First-principles data

Q: What does r2SCAN shifted to the HSE06 gap give for Sr2Zn2O2TeSe (P3m1)?
A: The refractive index at long wavelengths is 2.26, the electronic permittivity is 5.10, the refractive index at 589 nm is 2.38, the birefringence at long wavelengths is 0.180, the birefringence at 589 nm is 0.239 and the onset of direct absorption at 1 per μm is 3.22 eV.

Task: estimate the r2SCAN shifted to the HSE06 gap result for RbSn₂As₃O₁₂ (No. 167).
Answer: refractive index at long wavelengths 1.69, electronic permittivity 2.85, refractive index at 589 nm 1.71, birefringence at long wavelengths 0.020, birefringence at 589 nm 0.021 and Abbe number 44

Task: estimate the r2SCAN shifted to the HSE06 gap result for ThZrN2Te (P21/m).
Answer: refractive index at long wavelengths 2.84, electronic permittivity 8.08, refractive index at 589 nm 3.12, birefringence at long wavelengths 0.253, birefringence at 589 nm 0.352 and onset of direct absorption at 1 per μm 2.60 eV

Q: What does r2SCAN+rVV10 shifted to the HSE06 gap give for S (P212121)?
A: The refractive index at long wavelengths is 2.34, the electronic permittivity is 5.48, the refractive index at 589 nm is 2.49, the birefringence at long wavelengths is 0.301, the birefringence at 589 nm is 0.376 and the onset of direct absorption at 1 per μm is 2.86 eV.
Experimentally, S (Fddd) has a refractive index of 2.038 (native sulphur). Experimentally, S (rhombic, Fddd) has a size of the birefringence of 0.29 (at 589 nm).

Q: What does r2SCAN+rVV10 shifted to the HSE06 gap give for CdPrCsTe₃ (No. 63)?
A: The refractive index at long wavelengths is 2.54, the electronic permittivity is 6.46, the refractive index at 589 nm is 2.86, the birefringence at long wavelengths is 0.145, the birefringence at 589 nm is 0.298 and the onset of direct absorption at 1 per μm is 2.31 eV.

Q: What does r2SCAN+rVV10 shifted to the HSE06 gap give for C₁₂H₁₀Li₂N₄O₁₀ (No. 11)?
A: The refractive index at long wavelengths is 1.74, the electronic permittivity is 3.04, the refractive index at 589 nm is 1.78, the birefringence at long wavelengths is 0.421, the birefringence at 589 nm is 0.462 and the Abbe number is 27.

Task: estimate the r2SCAN+rVV10 shifted to the HSE06 gap result for Pb₂LiCsBr₆ (No. 146).
Answer: refractive index at long wavelengths 2.05, electronic permittivity 4.20, refractive index at 589 nm 2.16, birefringence at long wavelengths 0.018, birefringence at 589 nm 0.029 and Abbe number 12

Q: What does r2SCAN shifted to the HSE06 gap give for Na₉O₂Br₃ (No. 164)?
A: The refractive index at long wavelengths is 2.21, the electronic permittivity is 4.88, the refractive index at 589 nm is 1.55, the birefringence at long wavelengths is 0.042, the birefringence at 589 nm is 0.842 and the onset of direct absorption at 1 per μm is 1.53 eV.

Q: What does r2SCAN shifted to the HSE06 gap give for CuLiNa₄F₈ (No. 65)?
A: The refractive index at long wavelengths is 1.40, the electronic permittivity is 1.97, the refractive index at 589 nm is 1.42, the birefringence at long wavelengths is 0.023, the birefringence at 589 nm is 0.028 and the Abbe number is 29.

Task: estimate the r2SCAN+rVV10 shifted to the HSE06 gap result for ReH₇C₂O₅ (No. 2).
Answer: refractive index at long wavelengths 1.85, electronic permittivity 3.42, refractive index at 589 nm 1.89, birefringence at long wavelengths 0.208, birefringence at 589 nm 0.229 and Abbe number 27

Task: estimate the r2SCAN+rVV10 shifted to the HSE06 gap result for C₁₄H₁₅ClN₂ (No. 4).
Answer: refractive index at long wavelengths 1.70, electronic permittivity 2.90, refractive index at 589 nm 1.74, birefringence at long wavelengths 0.161, birefringence at 589 nm 0.190 and Abbe number 27

Q: What does r2SCAN+U shifted to the HSE06 gap give for K₂Ni(H₂P₂O₇)₂·2H₂O (No. 2)?
A: The refractive index at long wavelengths is 1.53, the electronic permittivity is 2.34, the refractive index at 589 nm is 1.54, the birefringence at long wavelengths is 0.048, the birefringence at 589 nm is 0.049 and the Abbe number is 82.

Task: estimate the r2SCAN shifted to the HSE06 gap+SOC result for Pb₂AgBr₅ (No. 15).
Answer: refractive index at long wavelengths 2.38, electronic permittivity 5.68, refractive index at 589 nm 2.56, birefringence at long wavelengths 0.085, birefringence at 589 nm 0.121 and onset of direct absorption at 1 per μm 2.60 eV

Q: What does r2SCAN shifted to the HSE06 gap+SOC give for NpK₃Rb₂O₆ (No. 12)?
A: The refractive index at long wavelengths is 1.78, the electronic permittivity is 3.15, the refractive index at 589 nm is 1.82, the birefringence at long wavelengths is 0.013, the birefringence at 589 nm is 0.017 and the Abbe number is 22.

Task: estimate the r2SCAN shifted to the HSE06 gap+SOC result for RbBi(SO4)2 (R-3).
Answer: refractive index at long wavelengths 1.75, electronic permittivity 3.05, refractive index at 589 nm 1.78, birefringence at long wavelengths 0.019, birefringence at 589 nm 0.021 and Abbe number 30

Q: What does r2SCAN+rVV10 shifted to the HSE06 gap give for PaNa₂Rb₂Se₄ (No. 12)?
A: The refractive index at long wavelengths is 2.04, the electronic permittivity is 4.14, the refractive index at 589 nm is 2.11, the birefringence at long wavelengths is 0.086, the birefringence at 589 nm is 0.104 and the onset of direct absorption at 1 per μm is 2.94 eV.

Q: What does r2SCAN shifted to the HSE06 gap give for IrPb₂F₈ (No. 12)?
A: The refractive index at long wavelengths is 1.75, the electronic permittivity is 3.06, the refractive index at 589 nm is 1.71, the birefringence at long wavelengths is 0.068, the birefringence at 589 nm is 0.094 and the onset of direct absorption at 1 per μm is 1.99 eV.

Task: estimate the r2SCAN shifted to the HSE06 gap result for Ca2(SO3)2·H2O (Pbcn).
Answer: refractive index at long wavelengths 1.65, electronic permittivity 2.72, refractive index at 589 nm 1.67, birefringence at long wavelengths 0.045, birefringence at 589 nm 0.048 and Abbe number 53

Q: What does r2SCAN+rVV10 shifted to the HSE06 gap give for ZnMgCs₂Cl₆ (No. 166)?
A: The refractive index at long wavelengths is 1.75, the electronic permittivity is 3.07, the refractive index at 589 nm is 1.77, the birefringence at long wavelengths is 0.003, the birefringence at 589 nm is 0.003 and the Abbe number is 46.

Q: What does r2SCAN shifted to the HSE06 gap give for UKBS₄ (No. 11)?
A: The refractive index at long wavelengths is 2.32, the electronic permittivity is 5.40, the refractive index at 589 nm is 2.55, the birefringence at long wavelengths is 0.201, the birefringence at 589 nm is 0.334 and the onset of direct absorption at 1 per μm is 2.21 eV.

Q: What does r2SCAN+U+rVV10 shifted to the HSE06 gap give for IrCoKCl₆ (No. 5)?
A: The refractive index at long wavelengths is 1.84, the electronic permittivity is 3.39, the refractive index at 589 nm is 1.88, the birefringence at long wavelengths is 0.054, the birefringence at 589 nm is 0.067 and the Abbe number is 27.

Q: What does r2SCAN+rVV10 shifted to the HSE06 gap give for NpH₃CPO₅ (No. 2)?
A: The refractive index at long wavelengths is 1.66, the electronic permittivity is 2.77, the refractive index at 589 nm is 1.69, the birefringence at long wavelengths is 0.117, the birefringence at 589 nm is 0.111 and the Abbe number is 44.

Task: estimate the r2SCAN+U shifted to the HSE06 gap result for beta-nickel pyrophosphate.
Answer: refractive index at long wavelengths 1.74, electronic permittivity 3.01, refractive index at 589 nm 1.75, birefringence at long wavelengths 0.019, birefringence at 589 nm 0.021 and Abbe number 58

Task: estimate the r2SCAN shifted to the HSE06 gap result for WTbSrKO₆ (No. 216) (remark: 4f levels left out).
Answer: refractive index at long wavelengths 2.03, electronic permittivity 4.11, refractive index at 589 nm 2.09, Abbe number 24, onset of direct absorption at 1 per μm 4.47 eV and calculated onset above band gap 0.52 eV

Task: estimate the r2SCAN shifted to the HSE06 gap result for potassium stannate trihydrate (No. 148).
Answer: refractive index at long wavelengths 1.60, electronic permittivity 2.55, refractive index at 589 nm 1.61, birefringence at long wavelengths 0.005, birefringence at 589 nm 0.006 and Abbe number 61

Task: estimate the r2SCAN shifted to the HSE06 gap result for MoNbBa₂N₅ (No. 36).
Answer: refractive index at long wavelengths 2.60, electronic permittivity 6.78, refractive index at 589 nm 2.80, birefringence at long wavelengths 0.315, birefringence at 589 nm 0.448 and onset of direct absorption at 1 per μm 2.72 eV

Q: What does r2SCAN shifted to the HSE06 gap give for FeGdON (No. 29)?
A: The refractive index at long wavelengths is 2.56, the electronic permittivity is 6.58, the refractive index at 589 nm is 2.82, the birefringence at long wavelengths is 0.304, the birefringence at 589 nm is 0.503 and the Abbe number is 5.8.

Q: What does r2SCAN+rVV10 shifted to the HSE06 gap give for C13H10CdCl2N6 (P-1)?
A: The refractive index at long wavelengths is 1.83, the electronic permittivity is 3.37, the refractive index at 589 nm is 1.89, the birefringence at long wavelengths is 0.409, the birefringence at 589 nm is 0.463 and the Abbe number is 18.

Q: What does r2SCAN+rVV10 shifted to the HSE06 gap give for C₇H₆N₂O₂S (No. 33)?
A: The refractive index at long wavelengths is 1.87, the electronic permittivity is 3.50, the refractive index at 589 nm is 1.97, the birefringence at long wavelengths is 0.115, the birefringence at 589 nm is 0.117 and the onset of direct absorption at 1 per μm is 2.66 eV.

Task: estimate the r2SCAN shifted to the HSE06 gap result for GaBe₂CuS₄ (No. 121).
Answer: refractive index at long wavelengths 2.39, electronic permittivity 5.70, refractive index at 589 nm 2.49, birefringence at long wavelengths 0.021, birefringence at 589 nm 0.023 and Abbe number 19

Q: What does r2SCAN shifted to the HSE06 gap give for half-Heusler NiTiSi?
A: The refractive index at long wavelengths is 4.30, the electronic permittivity is 18.5, the refractive index at 589 nm is 6.09, the onset of direct absorption at 1 per μm is 1.81 eV, the calculated onset above band gap is 0.78 eV and the onset of direct absorption at 10 per μm is 1.92 eV.

Task: estimate the r2SCAN shifted to the HSE06 gap result for PdP₃O₉ (No. 9).
Answer: refractive index at long wavelengths 1.83, electronic permittivity 3.34, refractive index at 589 nm 1.92, birefringence at long wavelengths 0.013, birefringence at 589 nm 0.030 and onset of direct absorption at 1 per μm 2.46 eV